DFT results

| crystal | space group | case | method | remark | result |
|---|---|---|---|---|---|
| BaPd2Cu3 | P6/mmm | on the lattice of BaNi2Cu3 | r²SCAN | - | out-of-plane (c-axis) ρλ product 16.62 10⁻¹⁶ Ω m² |
| rhombohedral Ga4Al3P4As3 | No. 160 | - | r²SCAN | - | formation energy per atom -0.57 eV per atom |
| trigonal Sn3Ge4C | No. 156 | - | rev-vdW-DF2 | - | average volume per atom 25.3 Å³/atom |
| hexagonal Na2AgAuTe2 | No. 187 | - | GGA-PBEsol | - | C33 23.25 GPa; C44 7.37 GPa; ν (Hill average) 0.335; speed of sound (longitudinal, polycrystalline) 2.784 km s⁻¹; shear sound speed (polycrystalline) 1.386 km s⁻¹; ΘD (elastic) 156.5 K |
| rhombohedral Pb4S6SeTe | No. 160 | - | PET-OMat-S (machine-learned potential) | - | formation energy per atom -0.14 eV per atom |
| tetragonal TiVCN | No. 99 | - | LDA | - | density of states within about 0.2 eV of the Fermi energy 0.555 states/eV per atom |
| rhombohedral Hf2AlC | No. 166 | - | PET-OMAD-S (machine-learned potential) | - | G_Hill 81.55 GPa; polycrystalline Young's modulus (Hill) 200.4 GPa; C11 258.7 GPa; C12 62.35 GPa; C13 59.21 GPa; C33 231.2 GPa |
| HfZr3Br8 | R3m | - | SevenNet-0+D3(BJ) (machine-learned potential) | - | formation energy per atom -1.50 eV per atom |
| tetragonal NaP3 | No. 140 | - | r2SCAN+D3(BJ)-ATM | doubtful | static dielectric constant κ 16.5 |
| YZnGa5 | P4/mmm | - | BEEF-vdW | - | density of states within about 0.2 eV of the Fermi energy 0.328 states/eV per atom |
| cubic ScCu5 | No. 216 | - | r2SCAN+SOC | doubtful: it includes the strain energy of another functional's geometry | formation energy per atom -0.16 eV per atom |
| trigonal Ti2N | No. 164 | - | PBEsol+DMFT | - | largest long-lived d-shell local moment in the paramagnetic state 0.147 μB; largest instantaneous d-shell moment m_inst 1.539 μB; mass enhancement m*/m 1.185 |